Simulation summary

r2SCAN meta-GGA run on monoclinic RbBa3O2 (rubidium barium oxide) in P2_1/m, (10-1)-oriented surface finished: specific surface energy = 0.14 J/m^2
r2SCAN+rVV10 run on rhombohedral CaCdSeS in R3m, (10-17)-oriented surface finished: specific surface energy = 0.70 J/m^2
r2SCAN+D4 run on orthorhombic CdSb2Se2S2 in Pnma, (102)-oriented surface finished: specific surface energy = 0.32 J/m^2
r2SCAN meta-GGA run on monoclinic Sr3LaCu2Al2O10 in P2_1, (10-1)-oriented surface finished: specific surface energy = 1.21 J/m^2
r2SCAN+U run on rhombohedral NiPd(BO3)2 in R-3, (01-12)-oriented surface finished: specific surface energy = 1.19 J/m^2
r2SCAN+rVV10 run on orthorhombic sulphuryl chloride (SO2Cl2) in Fdd2, (311)-oriented surface finished: specific surface energy = 0.13 J/m^2
r2SCAN meta-GGA run on hexagonal Ti4GeB2N2 in P-6m2, (10-10)-oriented surface finished: specific surface energy = 2.08 J/m^2
r2SCAN+rVV10 run on monoclinic Sc10O6Se9 in C2/m, (11-1)-oriented surface finished: specific surface energy = 0.85 J/m^2